ωB97M-V//r2SCAN+rVV10 gives butanethiol adsorbed on HfO2(-111) (monoclinic, hydroxylated, terminal OH 2.3/nm², bridging OH 2.3/nm²) (in-plane cell area 1.31 nm²) (remark: not checked against measurements) a molecular ΔE_ads (negative for binding) of -1.27 eV.
r2SCAN+rVV10 gives MoCl5 adsorbed on a full inhibitor layer of octylphosphonic acid (bound by OctPO3H2 → PC8H18O3* + ½ H2; 5.0 per nm²) on bare TiN(100) (1.78 nm² cell) (remark: the adsorbed precursor is ionized, so this holds only at about one per cell) a d_min(Cl_molecule–H_inhibitor) of 2.84 Å, an elevation of the precursor's Mo above the highest non-hydrogen atom of the undisturbed layer of 1.9 Å and a total Bader charge of the adsorbed molecule of -0.47 e.